the gas-phase dissociative ionization e⁻ + WOCl4(AsH3) → WOCl3(AsH3) + Cl⁺ + 2 e⁻; CCSD(T)//ωB97X-D3(BJ) (remark: not checked against measurements; some of this molecule's thresholds have a large triples correction); thermochemical threshold energy at 0 K 15.40 eV
hafnon (hafnium silicate), vacancy-P pair (Va_{Si}–P_{Si}), charge 0, spin 1/2, about C1 symmetry, nucleus: Hf with 8 O at 1.94 to 2.39 Å, 4.29 Å from the atom with the most spin; r²SCAN on HSE06 geometries (remark: the isotropic part lacks core polarization); isotropic ¹⁷⁷Hf hyperfine coupling a 7.43 MHz; axial ¹⁷⁷Hf hyperfine coupling b (A∥ = a + 2b) 0.75 MHz
HCOOH(ads) → HCO(ads) + OH(ads) on O-covered Ru(10-15), initial O coverage 8.9 atoms nm⁻², lateral cell area: 1.35 nm²; r²SCAN+rVV10//rev-vdW-DF2 (remark: the same calculation in rev-vdW-DF2 missed its lab check on clean surfaces' barriers; the barrier may be too high, as the path starts above the reactants' lowest state; the layer rearranges into a higher form than its reference, and a lower one may exist; the search may have missed a lower arrangement of the layer); activation barrier from the adsorbed reactant 1.33 eV; energy of the transition state less that on the clean surface, both relative to the gas 1.26 eV
reaction Co(iPr-dad)2* → Co(CH3CH(CH3)NCHCNCH(CH3)CH3)(iPr-dad)* + H* on Co/Si-terminated CoSi(100) precovered with 3.8 I per nm², 1.56 nm² cell, iPr-dad: 1,4-diisopropyl-1,4-diazabutadiene; harmonic transition-state theory on RPBE//rev-vdW-DF2 (remark: the search may have missed a lower arrangement of the layer; any barrier to entering the layer is left out; may be too fast, as any rise to the separated fragments isn't counted); log10 of the reaction probability per collision from the gas (300 °C, if the layer doesn't block it) -25.5
a free-standing (0001) film of 10 cation layers cut from wurtzite (P63mc) ZnO, 2×2 cell, with 1 × (O²⁻ added on the positive face and O²⁻ taken off on the negative face) per 36 Å² cell; LDA on r²SCAN+rVV10 geometries (remark: not checked against measurements; the relaxation didn't fully converge; unsure, as the film's gap is nearly or fully closed in r2SCAN+rVV10); surface energy (mean of both faces) 1.65 J/m2; energy relative to the bulk wurtzite (P63mc) phase 185.9 meV per cation; energy change from the bare film (per pair of charges put on the faces, negative if favorable) -0.980 eV; vacuum level at the polarization's positive face minus that at its negative face -0.06 eV
InAs (F-43m) with F on 3.12% of the As sites (5.6×10²⁰ cm⁻³), periodic array of neutral dopants, at the undoped r2SCAN+rVV10 lattice, site symmetry mm2, no spin-orbit coupling; DFT-r2SCAN (remark: not checked against measurements); shift on doping of the lowest level into which the conduction band edge splits -0.995 eV; spectral weight of the lowest level into which the conduction band edge splits 10 %; shift on doping of the second-lowest level into which the conduction band edge splits 0.326 eV; spectral weight of the second-lowest level into which the conduction band edge splits 68 %
interstitial O in amorphous Ga2O3, charge -2, as an oxide ion, with O bonded to Ga at 1.82 Å, Ga at 1.91 Å, Ga at 2.05 Å; DFT-r2SCAN (remark: a learned potential made the glass); highest harmonic wavenumber of the defect's atoms, with the host held 625 cm-1; Bader charge of that O -1.31 e
amorphous In2O3, O atom (neighbours In at 2.10 Å (which has 5 O), In at 2.15 Å (6 O), In at 2.23 Å (6 O); 1.64 Å from the defect) at an O vacancy holding one H (charge +1; as H on metal; the missing O was bonded to 4 In; nearest metals In at 2.3 Å, In at 2.4 Å, In at 2.5 Å, In at 2.5 Å and In at 3.0 Å); r²SCAN ΔSCF (remark: not checked against measurements; a learned potential made the glass; without the cell's charged background, about 0.2 eV higher per unit of positive charge); core-level O 1s binding-energy shift (relative to its element's mean in the defect-free film) -0.18 eV
GaN(0001) with three Cl for every four top Ga atoms, one impact of a neutral 15 eV Ar atom, θi = 0°, aim point 0.1 Å off the centre of the largest gap between the top atoms, impact parameters 0.89 Å to Ga (0.1 Å below the top) and 0.96 Å to N (0.7 Å below the top), T = 0 K, depth zero at the host's topmost atom and positive inward; r²SCAN molecular dynamics (remark: one trajectory, not a mean); kinetic energy of the slab (at 244.3 fs) 5.16 eV
amorphous indium zinc oxide with an atomic In:Zn ratio of 1:5, Zn atom (bonded to 4 O at 1.96 to 2.07 Å), quenched sample no. 5, free of defects; DFT-r2SCAN (remark: such values missed their lab check; a learned potential made the glass); quadrupole coupling C_Q of ⁶⁷Zn 16.4 MHz; field-gradient asymmetry η 0.82
the second transition state in the aqueous cleavage of the Si-N bond of SiF3-NHBH2 (a cluster model of SiBN) by HF, 3 further explicit waters, etchant at 1 mol/L, associative path; at this point: 2 H transfers; ωB97M-V/SMD//B3LYP-D4; Si-N Wiberg bond order (bond to the leaving group) 0.55; intrinsic atomic orbital charge on the central Si 2.05 e; intrinsic atomic orbital charge on the leaving N -0.91 e
bare AlN(10-10), C atom (bonded to O and W, and to N of the surface; C-O 1.33 Å, C-W 2.22 Å, C-surface N 1.35 Å) of intact adsorbed W(CO)6, coverage 1.08 per nm²; r²SCAN+rVV10 (remark: at best metastable, as a reacted form is lower; a bond of the surface opens); height above the adsorbate-free surface's top heavy atom 1.3 Å
silanol-terminated SiO2 (α-cristobalite, (101) face) with 4.9 single ≡Si–OH sites per nm², C atom (in CHMnO2; bonded to H and 2 O) of the adsorbed product of the step O-Mn(EtCp)* + HCOOH → O-Mn(O2CH)* + EtCpH (earlier: Mn(EtCp)2 binds at O-H and loses EtCp as EtCpH), coverage 0.61 × 10¹⁴ cm⁻²; r²SCAN+rVV10 (remark: the product may have lower forms); bond length C-H 1.10 Å; shortest bond length C-O 1.24 Å; longest bond length C-O 1.28 Å; height above the adsorbate-free surface's top heavy atom 2.5 Å
H interstitial adjacent to the In-terminated InAs(001)/HfO2 interface, 1.8 Å into the InAs from interface 1, the upper cation-terminated (001) face of InAs against HfO2, bonded to 1 O at charge +1, bonded to 1 In at charge -1; DFT-HSE06 (remark: one site in one model; shallow levels aren't counted; its depth differs with its charge); stable charge across the gap of InAs 1 e
otherwise H-passivated Si(110) surface, reaction Ge2H5* + H* → GeH2* + GeH4(g) (elimination from an adsorbed fragment; the group's GeH3 leaves with the other site's H, and its Ge atom bonds to that site) at two bonded surface atoms (Ge-Ge2H5 and Ge-H), lateral cell size 1.25 nm²; transition-state theory on rev-vdW-DF2//r²SCAN+rVV10 (remark: not checked against measurements; the saddle may be that of another motion; this method's largest rise lies between other states); log10 of the rate constant of crossing the barrier in s⁻¹ (400 °C) 0.2; log10 of the rate constant of crossing the barrier in s⁻¹ (600 °C) 3.5; log10 of the rate constant of crossing the barrier in s⁻¹ (800 °C) 5.6; log10 of the rate constant of crossing the barrier in s⁻¹ (1000 °C) 7.0
the reaction Rh(EtCp)(chd)* → Rh(chd)* + (EtCp)* on Rh(211) precovered with 11.2 H per nm², 1.78 nm² cell, chd: 1,3-cyclohexadiene; rev-vdW-DF2 (remark: this method missed its lab check on clean surfaces' barriers; the saddle has no imaginary mode on a rigid slab; an earlier saddle may be higher; it binds differently on the clean surface; the clean surface's value is doubtful); energy of the transition state less that on the clean surface, both relative to the gas 0.79 eV
baddeleyite (zirconia), H-Ca pair (H_{i}–Ca_{Zr}), charge -1, atom: Ca with 1 H at 2.19 Å and 7 O at 2.25 to 2.38 Å, part of the defect; PBEsol ΔSCF on r²SCAN geometries (remark: such values missed their lab check, which had only other elements); core-level Ca 2p binding-energy shift (relative to Ca on Zr's site at charge -2) 0.31 eV
gaseous TeMe(SiH3), name: methyl(silyl)tellurium; binary-encounter-Bethe (BEB) theory on G0W0 levels//ωB97X-D3(BJ) (remark: this method missed its lab check); peak total electron-impact ionization cross section 13.9 Å²
reaction MoH2Cp2* → MoHCp2* + H* on Mo(321) precovered with 10.8 O per nm², lateral cell area: 1.67 nm²; harmonic transition-state theory on rev-vdW-DF2 (remark: this method missed its lab check on clean surfaces' barriers; no saddle, as the path falls straight to the products; may be too fast, as any rise to the separated fragments isn't counted); log10 of the reaction probability per collision from the gas (300 °C, if the layer doesn't block it) 0.0
HfO2 (space group Pca21), C on O's site, charge +2, at a 4-fold site of O, C1 symmetry; DFT-r2SCAN; mean distance from C to 2 O neighbours (for the defect's C) 1.498 Å; net spin moment 0 μB
bare Ir(111) surface, ordered monolayer of the carboxylic acid C13H26O2 (R-COOH → RCOO* + ½ H2, R = dodecyl), packing density 4.49 molecules/nm², 2 per supercell; optB88-vdW on rev-vdW-DF2 geometries (remark: not checked against measurements; a thicker slab probably binds a little more strongly); reaction energy per molecule (from the uncoated surface and the gas, negative if favourable) -2.23 eV
Sb_3 on bare Si(100)-p(2×2) with tilted (buckled) dimers, lowest total energy among the structures sampled, no cluster-surface reaction; r²SCAN+rVV10 (remark: this method missed its lab check); binding energy per atom against free atoms (positive if bound) 3.32 eV
free-standing defect-free H-phase MoS2 monolayer with one Ti adatom, at 6% biaxial tensile strain; RPBE on r²SCAN+rVV10 geometries (remark: not checked against measurements; may not be converged; the highest hop lies on one face, not in the crossing); barrier to pass through the sheet from its deepest site 1.04 eV
2×1-reconstructed (100) face of germanium with one hydrogen atom chemisorbed on every dimer atom, band of the rock of CH3 bonded to N (mixed with the rock of CH3 bonded to C; the lower in wavenumber of 2 such; 2 modes per cell) at the reacting site after the step Ge-H* + Hf(NEtMe)4 → Ge-NEtMe* + HfH(NEtMe)3, A_cell = 1.3 nm²; rev-vdW-DF2 (remark: not checked against measurements; the product may have lower forms); infrared intensity (per cell, field normal to the surface) 0.6 km/mol
elementary step AlCl2F* + * → AlClF* + Cl* on Ni2Al3(10-11) with Al termination; optB88-vdW//rev-vdW-DF2 (remark: this method puts whole depositions too far uphill); reaction energy (each species adsorbed separately) 0.16 eV
splitting of surface-bound AlH2(acac) into AlH2* and acac* at Co(0001), acac: acetylacetonate; harmonic transition-state theory on RPBE//rev-vdW-DF2 (remark: the path may rise further; only an estimate, as no saddle converged; a reactant or product has no intact minimum); log10 of the reaction probability per collision from the gas (300 °C) -17.5
Ti2AlC (space group #194), diffusion of interstitial P, at the highest saddle for 3D diffusion, P coordinated by 3 Ti and 3 Al, host C displaced off lattice sites; DFT-r2SCAN; Bader charge of P -2.14 e; Bader volume of P 23.5 Å³
O vacancy near the amorphous La2O3/amorphous HfO2 interface, at a depth of 1.3 Å in amorphous HfO2 from interface 1, with 3 Hf and 1 La nearest neighbors; TASK (remark: one site in one model; one charge is only metastable; the glass itself may hold the carrier; the defect moves or rebonds away from this site; a nearby site is lower; a lower state of another sort isn't counted; includes a wider rearrangement of the stack; a lower structure may be missing; the same calculation in HSE06 missed its lab check); transition level above valence band of amorphous La2O3 (+2/+1) 4.69 eV
gas-phase conversion of SiH3Br to SiH4 via protonolysis by H2 with release of HBr; transition-state theory with Eckart tunneling on PW6B95-D3(BJ)//ωB97X-D3(BJ) (remark: the same calculation in ωB97M-V missed its lab check on rates); log10 of the rate constant in cm³ molecule⁻¹ s⁻¹ (100 °C, high-pressure limit) -41.9; log10 of the rate constant in cm³ molecule⁻¹ s⁻¹ (200 °C, high-pressure limit) -35.4; log10 of the rate constant in cm³ molecule⁻¹ s⁻¹ (300 °C, high-pressure limit) -31.2; log10 of the rate constant in cm³ molecule⁻¹ s⁻¹ (400 °C, high-pressure limit) -28.2
reaction Hf(CH3O)(MeCp)2(CH3)* + H* → Hf(CH3O)(MeCp)2* + CH4* on Hf/N-terminated HfN(100); rev-vdW-DF2 (remark: this method missed its lab check; the barrier may be far too high, as the path may not begin at the reactant's lowest pose); activation barrier from the separately adsorbed reactants 2.18 eV
amorphous In-Ga-Zn oxide (In:Ga:Zn = 3:1:2), O atom (bonded to 2 In and 2 Zn; 3.32 Å from the defect) at an O vacancy (charge 0; the missing O was bonded to 3 In; nearest metals In at 1.9 Å, In at 1.9 Å, In at 2.3 Å, Zn at 3.5 Å and Zn at 3.5 Å); DFT-r2SCAN (remark: such values missed their lab check; a learned potential made the glass); quadrupole coupling C_Q of ¹⁷O 2.75 MHz; field-gradient asymmetry η 0.53
bare anatase TiO2(001), etch step COF2(g) → COF (on 1 O and 1 Ti) + F (on 1 Ti) (COF2 breaking its C-F bond), 1.28 nm² cell; rev-vdW-DF2//r²SCAN+rVV10 (remark: not checked against measurements; a barrierless path may exist; a higher saddle may lie on the way; the path starts from an adduct; the saddle covers only a later part of the step; the surface is metastable, as it has a lower form); activation barrier (from the adsorbed state) 0.53 eV; transition-state energy (relative to the separated reactants) -1.64 eV